Calculated properties

Ta2AlC [P63/mmc], B migration by the interstitial mechanism, at rest B takes a site of C and pushes that atom out, at the highest saddle for diffusion in three dimensions, B next to 2 C and 1 Ta
functional: r2SCAN meta-GGA
minimum B-C distance: 1.57 angstrom
minimum B-Ta distance: 2.01 angstrom
distance between the B atom and the closest Ta site of the perfect lattice: 1.51 angstrom
boron hopping distance: 3.69 angstrom